First-principles data

HSE06 gives the Au_C defect in cubic diamond (carbon) (charge -2, spin 1/2, about Cs symmetry, nucleus: Au with 7 C at 1.91 to 2.53 Å, part of the defect, 1.92 Å from the atom with the most spin) (remark: transition-metal guests' couplings missed their lab check; the orbital term is left out, and may be large) a ¹⁹⁷Au principal hyperfine coupling constant of smallest magnitude of 27.3 MHz, a middle-magnitude ¹⁹⁷Au hyperfine A-tensor eigenvalue of -85.8 MHz, a largest-magnitude ¹⁹⁷Au hyperfine A-tensor eigenvalue of -89.5 MHz and a core-polarisation part of the ¹⁹⁷Au Fermi-contact coupling of -22.2 MHz.
HSE06 gives the Au_Mg defect in magnesium oxide [Fm-3m, No. 225] (charge 0, spin 1/2, about D4h symmetry, nucleus: Au with 6 O at 2.19 to 2.37 Å, part of the defect and with the most spin) (remark: transition-metal guests' couplings missed their lab check; the orbital term is left out, and may be large) a ¹⁹⁷Au principal hyperfine coupling constant of smallest magnitude of -167 MHz, a middle-magnitude ¹⁹⁷Au hyperfine A-tensor eigenvalue of -167 MHz, a largest-magnitude ¹⁹⁷Au hyperfine A-tensor eigenvalue of -242 MHz and a core-polarisation part of the ¹⁹⁷Au Fermi-contact coupling of -99.8 MHz.